Simulation summary

With HSE, we obtain for holes in TlDyTe2 (space group R-3m, rhombohedral) a S (900 K, doping 1e+18 cm⁻³) of 419 μV K⁻¹, a S (900 K, doping 1e+19 cm⁻³) of 247 μV K⁻¹ and a S (900 K, doping 1e+20 cm⁻³) of 97 μV K⁻¹.
With HSE06+SOC, we obtain for holes in Ni2In-type CaF2 (space group P63/mmc) a S (900 K, doping 1e+18 cm⁻³) of 834 μV K⁻¹, a S (900 K, doping 1e+19 cm⁻³) of 636 μV K⁻¹, a S (900 K, doping 1e+20 cm⁻³) of 439 μV K⁻¹ and a S (900 K, doping 1e+21 cm⁻³) of 247 μV K⁻¹.